Calculated properties

Crystal  Symmetry  Method  Result
MgCo2Cl6  C2/m  r2SCAN+U+rVV10 shifted to the HSE06 gap  n∞ 1.75; electronic part of the relative permittivity (εel) 3.05; refractive index at 589 nm 1.77; Δn(λ → ∞) 0.017; optical anisotropy Δn (589 nm) 0.020; Abbe's number 36
cesium mercury ruthenium bromide (CsHgRuBr6)  C2  r2SCAN+rVV10 shifted to the HSE06 gap  n∞ 2.03; electronic part of the relative permittivity (εel) 4.10; refractive index at 589 nm 1.95; Δn(λ → ∞) 0.225; optical anisotropy Δn (589 nm) 0.561; direct optical absorption onset E_onset at 1 μm⁻¹ 1.81 eV
K5H4Cl  R-3m  r2SCAN shifted to the HSE06 gap  n∞ 1.57; electronic part of the relative permittivity (εel) 2.46; refractive index at 589 nm 1.61; Δn(λ → ∞) 0.002; optical anisotropy Δn (589 nm) 0.002; Abbe's number 21
potassium bismuth chromium chloride (KBiCrCl6)  C2/c  r2SCAN+U+rVV10 shifted to the HSE06 gap  n∞ 1.79; electronic part of the relative permittivity (εel) 3.20; refractive index at 589 nm 1.83; Δn(λ → ∞) 0.054; optical anisotropy Δn (589 nm) 0.061; Abbe's number 28
C14H10N2NiO4S4  P-1  r2SCAN+rVV10 shifted to the HSE06 gap  n∞ 2.08; electronic part of the relative permittivity (εel) 4.34; refractive index at 589 nm 2.34; Δn(λ → ∞) 0.809; optical anisotropy Δn (589 nm) 1.229; direct optical absorption onset E_onset at 1 μm⁻¹ 1.92 eV
Sb2Si3O9  P6_3/m  r2SCAN+rVV10 shifted to the HSE06 gap  n∞ 1.79; electronic part of the relative permittivity (εel) 3.20; refractive index at 589 nm 1.81; Δn(λ → ∞) 0.068; optical anisotropy Δn (589 nm) 0.075; Abbe's number 42
barium calcium bismuth oxide (BaCaBi4O8)  R3m  r2SCAN shifted to the HSE06 gap with spin–orbit coupling  n∞ 2.38; electronic part of the relative permittivity (εel) 5.66; refractive index at 589 nm 2.70; Δn(λ → ∞) 0.003; optical anisotropy Δn (589 nm) 0.152; direct optical absorption onset E_onset at 1 μm⁻¹ 2.21 eV
Cs2KAuF6  Fm-3m  r2SCAN shifted to the HSE06 gap  n∞ 1.59; electronic part of the relative permittivity (εel) 2.54; refractive index at 589 nm 1.62; Abbe's number 22; direct optical absorption onset E_onset at 1 μm⁻¹ 3.09 eV; calculated onset–gap separation (E_onset − E_gap) 0.00 eV
C5H3Cl2HgI2N  C2/c  r2SCAN+rVV10 shifted to the HSE06 gap  n∞ 1.97; electronic part of the relative permittivity (εel) 3.90; refractive index at 589 nm 2.05; Δn(λ → ∞) 0.193; optical anisotropy Δn (589 nm) 0.233; Abbe's number 17
Rb2KYF6  P21/c  r2SCAN shifted to the HSE06 gap  n∞ 1.42; electronic part of the relative permittivity (εel) 2.01; refractive index at 589 nm 1.42; Δn(λ → ∞) 0.002; optical anisotropy Δn (589 nm) 0.002; Abbe's number 98
thallium bismuth neptunium sulfide (Tl3Bi3NpS8)  R-3m  r2SCAN+rVV10 shifted to the HSE06 gap  n∞ 3.13; electronic part of the relative permittivity (εel) 9.80; refractive index at 589 nm 3.71; Δn(λ → ∞) 0.036; optical anisotropy Δn (589 nm) 0.031; direct optical absorption onset E_onset at 1 μm⁻¹ 1.70 eV
CsCuZrSeS2  Cmcm  r2SCAN+rVV10 shifted to the HSE06 gap  n∞ 2.68; electronic part of the relative permittivity (εel) 7.19; refractive index at 589 nm 3.11; Δn(λ → ∞) 0.514; optical anisotropy Δn (589 nm) 0.963; direct optical absorption onset E_onset at 1 μm⁻¹ 1.24 eV